According to HSEsol, a 2D slab of SnSe has a computed Eg^dir of 1.324 eV.
At the DFT (PBEsol) level, HfTaN2 (space group P-6m2, #187) shows an atomic volume of 10.8 Å^3/atom.
At the DFT (PBEsol) level, CaZn2CdO4 (space group Pm) shows an atomic volume of 13.6 Å^3/atom.
At the SevenNet-0 (machine-learned potential) level, RuCu (space group P4/mmm, #123) (remark: without LO-TO splitting) shows a highest optical phonon frequency at Γ of 239 1/cm.
According to DFT-LDA, Ba2Hf7S16 (space group R-3, #148) has a hole effective mass (harmonic mean over directions) of 1.183 mₑ.
At the DFT (PBE) level, Nb3CN2 (space group C2/m, #12) (uniaxial strain ε = +3.6% along [001]) shows an atomic volume of 11.2 Å^3/atom.
At the DFT-LDA level, GeSi5 (space group Imm2) (at 8 GPa) shows a softest optical mode frequency at q = 0 (negative if unstable) of 105.7 1/cm.
At the DFT (PBEsol) level, K2BiCPO7 (space group P2_1/m, #11) (uniaxial strain ε = +4.5% along [100]) shows a me* of 1.12 mₑ.
According to DFT (PBEsol), W3Pt2Al4 (space group C222, #21) (keeping the W3Cu2Al4 lattice) has a mean nearest-neighbour distance of 2.604 angstrom and a mean bond length between the Pt site and its 10 nearest neighbours of 2.686 angstrom.
According to PET-MAD-S 1.6 (machine-learned potential), AlPb2PS6 (space group Fm-3m, #225) has a softest optical mode frequency at q = 0 (negative if unstable) of -165.3 1/cm.
At the PBE+D3(BJ) level, a sheet of Bi2Sb4Se6Te3 (-2.4% biaxial strain in its plane) shows an E_vac − E_CBM of 4.50 eV.
At the PBE+D3(BJ) level, NbSnS4 (space group P2/m, #10) (uniaxial strain ε = -1.5% along [010]) (remark: doubtful) shows an energy relative to the unstrained structure of 1.493 meV per atom.